First-principles data

| compound | case | functional | remark | potential energy relative to the slab at rest and the projectile at infinity [eV] |
|---|---|---|---|---|
| structurally rearranged amorphous Si₃N₄ surface bearing NH₂ and NH groups | one impact of a neutral 25 eV O atom, incidence along the surface normal, lateral distance 1.12 Å to the N atom 4.2 Å below the top and 0.41 Å to the Si atom 5.2 Å below the top, slab temperature 0 K, at peak projectile force | RPBE on r2SCAN geometries | not checked against measurements; one trajectory, not a mean; a learned potential made the glass | 12.30 |
| F-terminated Si(100)-(2×1) (one F per dimer atom) | one impact of a neutral 25 eV Kr atom, incident along the surface normal, on a trajectory passing 1.31 Å from the Si atom 2.5 Å below the top and 0.63 Å from the Si atom 3.9 Å below the top, substrate at 0 K, at the moment of maximum force on the projectile | PBEsol on r2SCAN geometries | not checked against measurements; one trajectory, not a mean | 9.16 |